| formula | symmetry | case | theory | remark | maximum zone-center phonon frequency (no LO-TO splitting) [cm-1] |
|---|---|---|---|---|---|
| Sc4Ga3N7 | No. 160 | - | PET-OMat-S (machine-learned potential) | without LO-TO splitting | 652 |
| Mg2SnS3O | No. 8 | applied [001]–[010] shear of +1.8% | r2SCAN meta-GGA | without LO-TO splitting | 572 |
| CdZn3Se4 | P-4m2 | -1.5% biaxial strain in the (110) plane | CHGNet 0.3.0 (machine-learned potential) | without LO-TO splitting | 180 |
| CuCd2GaS4 | No. 82 | - | GGA-PBEsol | without LO-TO splitting | 343 |
| BaMgB2O5 | No. 5 | biaxially strained by -0.5% in the (100) plane | HSE06 hybrid DFT | without LO-TO splitting | 1398 |
| anti-ThCr2Si2-type La2BiO2 | - | biaxially strained by +1.6% in the (001) plane | HSE06 hybrid DFT | without LO-TO splitting | 420 |
| Zr3TiP2Te4 | No. 6 | - | r²SCAN+D3(BJ) | without LO-TO splitting | 371 |
| LaPd | No. 63 | - | r2SCAN meta-GGA | without LO-TO splitting | 120 |